crystal	space group	functional	computed minimum direct band gap [eV]
H2AlCl5	P1, No. 1	evGW0@r2SCAN	9.248